First-principles data

r2SCAN+rVV10 predicts that antipolar orthorhombic (Pbca) ZrO2 with Ga on 6.25% of the cation sites and compensating vacancies on 1.56% of the O sites (clamped to the polar phase's (001) plane at +2% biaxial strain, in its own lowest orientation, one quasi-random Zr30Ga2O63 cell) has a Q_Bader(Ga), mean of 1.99 e, a Q_Bader(Zr), mean of 2.69 e and a Q_Bader(O), mean of -1.34 e.